DFT results

Crystal & Symmetry & Case & Functional & Volume [Å³ per atom] \\
\hline
B4N3As & Pmm2 & (100)-plane biaxial strain: +1% & GFN1-xTB (tight binding) & 7.8 \\
ordered CuS0.5Se0.5 & P3m1 & (0001)-plane biaxial strain: +2% & DFT (LDA) & 18.1 \\
ScIn3C3 & P-6m2 & - & DFT (LDA) & 17.0 \\
Hf2NbVO8 & Cmm2 & - & PET-OMat-S (machine-learned potential) & 12.2 \\